Simulation summary

Formula, Symmetry, Method, Volume [Å³ per atom]
NaHfS2, "P63/mmc, no. 194", rev-vdW-DF2, 19.3
wurtzite Ge0.5Si0.5, -, HSE06, 21.4
MnIr2Se4, C2/m, r2SCAN, 20.0
wolframite-type gallium orthotantalate, "P2/c, no. 13", HSE06, 10.6
Hg2TeI2, "P213, no. 198", r2SCAN+rVV10, 39.2
ZrWCo, "Imma, no. 74", r2SCAN, 16.3
LiTlS, "P4/nmm, no. 129", PBEsol, 21.1
In2GaAsS3, "P3m1, no. 156", HSE06+D3, 22.8
Mg2Al2O5, "P-3m1, no. 164", r2SCAN, 10.1
Cu24OTe16, "Pmm2, no. 25", r2SCAN, 19.1
GaMoO2, "P2/c, no. 13", r2SCAN, 11.5
YScTe2Se2, C2/c, r2SCAN, 28.0
Ba15O14, "Fmmm, no. 69", optB86b-vdW, 21.8
Pb2Se5, "P21212, no. 18", r2SCAN+rVV10, 28.6
Li3DyMg4, "Im-3m, no. 229", r2SCAN, 24.0
Ba3AuSn22, "R3m, no. 160", r2SCAN, 35.3
HfV3O8, Pca21, r2SCAN+U, 10.2
Mg2AlSiB4, P-6m2, r2SCAN, 11.0
Cs2TlCuTiTe4, "P212121, no. 19", r2SCAN, 38.4
PtSe, R-3m, rev-vdW-DF2, 21.0
diphosphorus triselenide (P2Se3), "P21/c, no. 14", r2SCAN+rVV10, 25.3
TiSnO3, "I4/m, no. 87", r2SCAN, 14.4
BaCu2SiTe4, P3121, r2SCAN+rVV10, 29.5
Ba2Sn4Te5S, P-3m1, r2SCAN+rVV10, 33.8